Calculated properties

* amorphous SiO₂ surface with an OH density of 4.1 nm⁻², reaction O-H* + GaCl3 → O-GaCl2* + HCl at a full inhibitor layer of (dimethylamino)trimethylsilane (bound by SiMe3(NMe2) + H* → SiC3H9* + C2H7N; 2.8 per nm²), 1.45 nm² surface unit cell: r2SCAN+rVV10 (remark: includes a rearrangement of the surface; one patch of a glass that a learned potential made; the slab has a lower form) TS bond length of the reacting H–Cl pair 1.53 angstrom, TS bond length of the reacting Ga–O pair 1.90 angstrom, TS bond length of the reacting O–H pair 1.22 angstrom, TS bond length of the reacting Ga–Cl pair 2.78 angstrom
* amorphous HfO₂ surface with an OH density of 6.7 nm⁻², reaction [C3H3N2]H* + HfCl4 → [C3H3N2]HfCl3* + HCl at a full inhibitor layer of imidazole (bound by imidazole + OH* → C3H3N2* + H2O; 3.3 per nm²), 1.19 nm² surface unit cell: r2SCAN+rVV10 (remark: an unconfirmed saddle; one patch of a glass that a learned potential made) TS bond length of the reacting H–Cl pair 1.42 angstrom, TS bond length of the reacting Hf–N pair 2.35 angstrom, TS bond length of the reacting N–H pair 1.50 angstrom, TS bond length of the reacting Hf–Cl pair 2.69 angstrom